| crystal | theory | remark | result | experiment |
|---|---|---|---|---|
| Fm-3m MgO(100) on top of F-43m GaAs(110) | r2SCAN+rVV10 with HSE06 band edges | - | Ev(MgO) - Ev(GaAs) -1.17 eV; Ec(MgO) - Ec(GaAs) 4.22 eV | the interface of GaAs with MgO: valence band offset 4.2 eV (GaAs's edge is the higher, n-type GaAs); the interface of MgO with GaAs: conduction band offset 2.2 eV (in size, (001) face, MgO on GaAs(001), photoemission) |
| R-3m CdCl2(0001) on top of R-3m Sr2NI(0001) | r2SCAN+rVV10 with HSE06 band edges | - | Ev(CdCl2) - Ev(Sr2NI) -2.71 eV; Ec(CdCl2) - Ec(Sr2NI) -0.652 eV | - |
| Fm-3m SrF2(110) on top of R-3m Ba3As2O8(01-12) | r2SCAN+rVV10 with HSE06 band edges | - | Ev(SrF2) - Ev(Ba3As2O8) -2.27 eV; Ec(SrF2) - Ec(Ba3As2O8) 0.535 eV | - |
| Fm-3m RbF(100) on P4mm BaTiO3(100), fit 2 | r2SCAN+rVV10 with HSE06 band edges | - | Ev(RbF) - Ev(BaTiO3) -1.92 eV; Ec(RbF) - Ec(BaTiO3) 2.54 eV | - |
| F-43m InAs(110) on Pnnm RuSb2(010) | r2SCAN+rVV10 with HSE06 band edges | - | Ev(InAs) - Ev(RuSb2) 0.170 eV; Ec(InAs) - Ec(RuSb2) -0.0610 eV | - |
| P6_3/mmc InGaO3(11-20) on top of P4/nmm LaOBr(001) | r2SCAN+rVV10 with HSE06 band edges | - | Ev(InGaO3) - Ev(LaOBr) 1.06 eV; Ec(InGaO3) - Ec(LaOBr) -0.667 eV | - |
| Fm-3m KF(100) on Fd-3m Si(110), fit 4 | r2SCAN+rVV10 with HSE06 band edges | - | Ev(KF) - Ev(Si) -4.55 eV; Ec(KF) - Ec(Si) 2.74 eV | - |
| P4/nmm BiOI(001) on top of Pm-3m BaSnO3(100) | r2SCAN+rVV10 with HSE06 band edges | - | Ev(BiOI) - Ev(BaSnO3) -0.812 eV; Ec(BiOI) - Ec(BaSnO3) -1.39 eV | - |
| Pnma SrSnO3(001) on F-43m CdTe(110) | r2SCAN+rVV10 with HSE06 band edges | - | Ev(SrSnO3) - Ev(CdTe) -2.51 eV; Ec(SrSnO3) - Ec(CdTe) -0.224 eV | - |
| Fm-3m KH(100) on top of P6_3/mmc CuAlO2(10-10) | r2SCAN+rVV10 with HSE06 band edges | - | Ev(KH) - Ev(CuAlO2) 0.386 eV; Ec(KH) - Ec(CuAlO2) 1.39 eV | - |
| Fm-3m CdF2(110) on top of Cmc2_1 Si2N2O(110), lattice match 2 | r2SCAN+rVV10 with HSE06 band edges | - | Ev(CdF2) - Ev(Si2N2O) -2.59 eV; Ec(CdF2) - Ec(Si2N2O) -4.02 eV | - |
| Fm-3m SrF2(110) on top of Pnma YScO3(001) | r2SCAN+rVV10 with HSE06 band edges | - | Ev(SrF2) - Ev(YScO3) -3.84 eV; Ec(SrF2) - Ec(YScO3) -1.07 eV | - |
| P2_1/c TaON(11-1) on top of P2_1/c ZrO2(11-1) | r2SCAN+rVV10 with HSE06 band edges | - | Ev(TaON) - Ev(ZrO2) 1.16 eV; Ec(TaON) - Ec(ZrO2) -0.968 eV | - |
| Fm-3m LiCl(100) on top of P4/nmm Ba2OTe(001), lattice match 2 | r2SCAN+rVV10 with HSE06 band edges | - | Ev(LiCl) - Ev(Ba2OTe) -3.38 eV; Ec(LiCl) - Ec(Ba2OTe) 2.09 eV | - |
| Pna2_1 ZnSiN2(010) on top of R-3 SbI3(10-11) | r2SCAN+rVV10 with HSE06 band edges | - | Ev(ZnSiN2) - Ev(SbI3) -0.484 eV; Ec(ZnSiN2) - Ec(SbI3) 2.21 eV | - |
| F-43m LiZnP(110) on F-43m GaAs(110) | r2SCAN+rVV10 with HSE06 band edges | - | Ev(LiZnP) - Ev(GaAs) -0.140 eV; Ec(LiZnP) - Ec(GaAs) 0.406 eV | - |
| Fm-3m CaF2(110) on Pnma YAlO3(001) | r2SCAN+rVV10 with HSE06 band edges | - | Ev(CaF2) - Ev(YAlO3) -3.42 eV; Ec(CaF2) - Ec(YAlO3) -1.28 eV | - |
| Fm-3m KH(100) on top of I4/mmm Sr2TiO4(001) | r2SCAN+rVV10 with HSE06 band edges | - | Ev(KH) - Ev(Sr2TiO4) 0.0369 eV; Ec(KH) - Ec(Sr2TiO4) 1.01 eV | - |
| Fm-3m NaBr(110) on top of I4/mmm La2O2Te(103) | r2SCAN+rVV10 with HSE06 band edges | - | Ev(NaBr) - Ev(La2O2Te) -2.77 eV; Ec(NaBr) - Ec(La2O2Te) -0.0510 eV | - |
| Fm-3m RbCl(100) on top of P2_13 RuSi(100) | r2SCAN+rVV10 with HSE06 band edges | - | Ev(RbCl) - Ev(RuSi) -3.87 eV; Ec(RbCl) - Ec(RuSi) 1.73 eV | - |
| Fm-3m KCl(110) on top of F-43m ErNiSb(110), lattice match 2 | r2SCAN+rVV10 with HSE06 band edges | 4f levels left out | Ev(KCl) - Ev(ErNiSb) -5.60 eV; Ec(KCl) - Ec(ErNiSb) 0.598 eV | - |
| Fm-3m LiF(100) on top of P4mm BaTiO3(110), lattice match 2 | r2SCAN+rVV10 with HSE06 band edges | - | Ev(LiF) - Ev(BaTiO3) -2.54 eV; Ec(LiF) - Ec(BaTiO3) 6.02 eV | - |
| Fd-3m Si(110) on top of Pnma LaRhO3(100) | r2SCAN+rVV10 with HSE06 band edges | - | Ev(Si) - Ev(LaRhO3) 1.01 eV; Ec(Si) - Ec(LaRhO3) -0.0186 eV | - |
| Fm-3m BaF2(110) on top of P2_1/m ZrS3(001) | r2SCAN+rVV10 with HSE06 band edges | - | Ev(BaF2) - Ev(ZrS3) -1.67 eV; Ec(BaF2) - Ec(ZrS3) 5.20 eV | - |